Calculated properties

| Compound | Space group | Method | Result |
|---|---|---|---|
| rhombohedral Co7 Pt2 Y3 | R-3m, #166 | BEEF-vdW | DOS within ~0.4 eV of E_F 1.166 states/eV per atom; spin polarization near the Fermi level -59.38 %; largest local spin magnetic moment μ_spin 1.328 Bohr magnetons |
| hexagonal Al3 Pd2 Y1 | P6/mmm, #191 | rev-vdW-DF2 | calculated energy band gap 0.00 eV |